- Ba6SSe3Te2 in C2/m, neutral interstitial Ba (Ba_i), 36-atom cell, chemical potentials of the pure elements: r²SCAN+D3(BJ) (remark: doubtful: it includes the strain energy of another functional's geometry) defect formation enthalpy ΔH_f 2.32 eV
- Te4O9 in R-3, As substituting for Te (As_Te) (6-fold site), 1 of 8 replaced: EV93 highest spin moment of any atom 0.061 Bohr magnetons
- ordered Sn0.375Ge0.3125Si0.3125 in P3m1, As substituting for Ge (As_Ge) (site 3 of 5), 1 of 15 replaced: r2SCAN meta-GGA lattice parameter a 4.197 Å, lattice parameter c 27.61 Å, mean distance between the dopant and its 4 nearest neighbours 2.669 Å, lattice volume change on a per-atom basis 0.290 %
- nickel gold antimonide NiAu2Sb6 in P-31m, neutral interstitial Sb (Sb_i), 27-atom simulation cell: r2SCAN meta-GGA mean density of states in a window of roughly ±0.4 eV centred on E_F 0.482 states/eV per atom